DFT results

r2SCAN meta-GGA run on Ba6ZnAl (I4/mmm) finished: average Bader volume of Ba = 50.9 Å3, average Bader volume of Zn = 44.7 Å3, average Bader volume of Al = 51.6 Å3